| Formula | Space group | Theory | Remark | Result | expt. |
|---|---|---|---|---|---|
| Dion–Jacobson layered perovskite Ta$_{2}$LaCsO$_{7}$ | - | r2SCAN+rVV10 | - | magnetic moment per atom 0.00 Bohr magnetons per atom | - |
| P$_{5}$Te | C2/m, No. 12 | r2SCAN+rVV10 | - | exfoliation energy 20.5 meV Å⁻² | - |
| PbRb$_{2}$Br$_{6}$ | Fm$\bar{3}$m, No. 225 | HSE06 | - | calculated minimum direct band gap 0.99 eV | - |
| K2NaInBi2 | Ibam | r2SCAN+rVV10 | - | bulk modulus K 19 GPa | - |
| VNaRb$_{2}$Cl$_{6}$ | Fm$\bar{3}$m, No. 225 | r2SCAN+rVV10 | - | atomic volume 25.7 Å3/atom | - |
| HgTl$_{2}$O$_{2}$ | C222$_{1}$, No. 20 | r2SCAN+rVV10 | - | bulk modulus K 29 GPa | - |
| Sm4MgCu | F-43m | r2SCAN | 4f moments left out | magnetic moment per atom 0.00 Bohr magnetons per atom | - |
| AlZnTi$_{6}$ | P$\bar{6}$m2, No. 187 | PBE | - | formation energy from the elements -0.19 eV per atom | - |
| Bi2O3 | P21/m | r2SCAN+rVV10 | - | formation energy from the elements -1.30 eV per atom | Bi2O3 (P21/c): formation enthalpy = -138 kcal/mol (298 K) |
| W$_{2}$Ti$_{3}$B$_{10}$ | R$\bar{3}$m, No. 166 | PBE | - | modulus of elasticity in shear 244.8 GPa; E 568 GPa | - |
| Nb$_{2}$BeN$_{4}$ | I$\bar{4}$, No. 82 | r2SCAN | - | crystal density 4.59 g/cm^3; ΔE vs. competing phases 295 meV/atom; cohesive energy (E$_{coh}$) 5.93 eV per atom | - |
| InRhLa | P$\bar{6}$2m, No. 189 | PBE | - | crystal density 8.36 g/cm^3; ΔE vs. competing phases -36 meV/atom; cohesive energy (E$_{coh}$) 4.81 eV per atom; density of states at the Fermi level 0.84 per eV per atom | - |